DFT results

AgZn2InTe4 (I-42m), temperature: 900, bands: hse06, carriers: electrons, doping: 19 / strained cells' stresses (r2SCAN+rVV10) / longitudinal modulus, as AMSET was given it 72 GPa
Li2BeSiO4 (P21/c) / r2SCAN meta-GGA / bulk modulus 115 GPa